| compound | space group | case | theory | computed largest energy gap near the Fermi level [eV] | computed HOMO-LUMO gap [eV] |
|---|---|---|---|---|---|
| ordered Sn0.5Si0.5O2 | Cmmm, #65 | neutral vacancy on the Si sublattice (VSi), 24-atom cell | WC | 2.074 | 0.000 |